Simulation summary

Q: What does ωB97M-V//ωB97X-D3(BJ) give for the gas-phase dissociation SiMe3(OiPr)⁺ → SiMe2(OiPr) + CH3⁺ (remark: not checked against measurements)?
A: The dissociation energy at 0 K is 4.72 eV.